Calculated properties

the transition state of the gas-phase reaction CoCp(CO)2 + Si(OCH3)(OSiH3)3 → Co(CH3O)(CO)2 + Si(OSiH3)3(cyclo[CHCHCHCHCH]), singlet path, step 2 of 2; second reactant: a molecular model of a methoxy group; surface modeled: silica | ωB97X-D3(BJ) | Co-C bond length (bond that breaks during the reaction): 2.22 Å | Co-C Mayer bond order (bond broken by the reaction): 0.52 | Si-O bond length (bond that breaks during the reaction): 2.36 Å | Si-O Mayer bond order (bond broken by the reaction): 0.22 | Co–O distance (bond formed in the reaction): 1.87 Å | Mayer bond order (MBO) of the Co–O bond created during the reaction: 0.52
gas-phase ligand exchange Co(Me-amd)2 + Al(CH3)3 → Co(Me-amd)(CH3) + Al(Me-amd)(CH3)2, Me-amd: N,N'-dimethylacetamidinate | ωB97X-D3(BJ) | Co–C internuclear separation for the new bond in the first-listed product: 1.99 Å | Mayer bond order (MBO) of the newly formed Co–C bond in the first product: 1.02 | Hirshfeld stockholder charge on the first product's cobalt atom: 0.42 e | distance between the newly bonded Al and N atoms in the second product: 1.94 Å | Mayer bond order (MBO) of the newly formed Al–N bond in the second product: 1.28 | Hirshfeld (stockholder) charge on the second product's Al atom: 0.49 e